GAM run on TiGe3 (Cmcm) finished: density of states within about 0.2 eV of the Fermi level = 0.470 states/eV per atom
BLYP run on sodium indium arsenide NaInAs (No. 12), +0.5% biaxial strain in the (001) plane finished: density of states within about 0.2 eV of the Fermi level = 0.084 states/eV per atom
LDA run on TiFe4Ir intermetallic (No. 216), spins tetrahedral finished: density of states within about 0.2 eV of the Fermi level = 1.566 states/eV per atom, largest spin moment on one atom = 1.304 μB, energy relative to the parallel start = 76.20 meV per Fe atom
PBEsol run on Nb2VMo (P4/mmm) finished: density of states within about 0.2 eV of the Fermi level = 1.158 states/eV per atom, mean Fermi velocity = 4.711 10⁵ m/s, shear modulus (Hill average) = 44.34 GPa, Young's modulus (Hill average) = 124.2 GPa, elastic constant C11 = 326.0 GPa, elastic constant C12 = 143.7 GPa
MN12-SX run on SrMgAg2Ga2 intermetallic (No. 164) finished: density of states within about 0.2 eV of the Fermi level = 0.312 states/eV per atom
r2SCAN run on Ge6O (No. 162) (remark: doubtful) finished: density of states within about 0.2 eV of the Fermi level = 0.420 states/eV per atom
AM05 run on PtF2 (P42/mnm) (remark: doubtful: a missing or small moment may come from starting with too little spin, or none) finished: density of states within about 0.2 eV of the Fermi level = 0.750 states/eV per atom
r2SCAN run on tantalum niobium nitride TaNbN (No. 8), +0.75% biaxial strain in the (001) plane finished: density of states within about 0.2 eV of the Fermi level = 0.343 states/eV per atom, mean in-plane stress, positive in tension = 3.589 GPa
r2SCAN+rVV10 run on Nb2Ta4Mo3 intermetallic (No. 164) finished: density of states within about 0.2 eV of the Fermi level = 0.883 states/eV per atom
PBEsol run on iridium gallium boride Ir3GaB (No. 166) finished: density of states within about 0.2 eV of the Fermi level = 0.754 states/eV per atom
PBEsol run on CeSi2 (cerium disilicide) (No. 141) finished: density of states within about 0.2 eV of the Fermi level = 1.588 states/eV per atom
PBEsol run on AlSiSb (No. 164) finished: density of states within about 0.2 eV of the Fermi level = 0.053 states/eV per atom
vdW-DF-cx run on PtPd4Cu3 intermetallic (No. 47) finished: density of states within about 0.2 eV of the Fermi level = 0.863 states/eV per atom
vdW-DF-cx run on RuNiCuAl intermetallic (No. 99) finished: density of states within about 0.2 eV of the Fermi level = 0.978 states/eV per atom, mean Fermi velocity = 2.905 10⁵ m/s
MS-PBEl run on HfSc2Cu intermetallic (No. 123) finished: density of states within about 0.2 eV of the Fermi level = 1.059 states/eV per atom
PBEsol+D3(BJ) run on Li3In2 intermetallic (No. 166) finished: density of states within about 0.2 eV of the Fermi level = 0.211 states/eV per atom
GAM run on Sn4C2AsSe (No. 187) finished: density of states within about 0.2 eV of the Fermi level = 0.265 states/eV per atom
rev-vdW-DF2 run on Ti2WSe6 (C2/m) finished: density of states within about 0.2 eV of the Fermi level = 0.588 states/eV per atom
PBEsol run on B20 nickel monosilicide, +4.5% shear strain between [001] and [110] finished: density of states within about 0.2 eV of the Fermi level = 0.335 states/eV per atom, energy relative to the unstrained cell = 5.269 meV/atom, shear stress = 3.135 GPa
r2SCAN-L run on vanadium ruthenium silicide V5RuSi2 (No. 115) finished: density of states within about 0.2 eV of the Fermi level = 0.523 states/eV per atom
HISS run on Zr8OsRu intermetallic (No. 2), -0.8% uniaxial strain along [001] finished: density of states within about 0.2 eV of the Fermi level = 0.831 states/eV per atom
PBEsol run on Ta2Mn3Ge (R-3m), spins parallel finished: density of states within about 0.2 eV of the Fermi level = 0.925 states/eV per atom, spin polarisation near the Fermi level = 58.02 %, largest spin moment on one atom = 1.087 μB
r2SCAN+rVV10 run on Hf5Bi4 intermetallic (No. 87), -0.8% biaxial strain in the (001) plane finished: density of states within about 0.2 eV of the Fermi level = 1.002 states/eV per atom
PBEsol run on AuCu2Ag intermetallic (No. 119) finished: density of states within about 0.2 eV of the Fermi level = 0.277 states/eV per atom, mean Fermi velocity = 11.38 10⁵ m/s, shear modulus (Hill average) = 26.13 GPa, Young's modulus (Hill average) = 74.22 GPa, elastic constant C11 = 166.9 GPa, elastic constant C12 = 161.7 GPa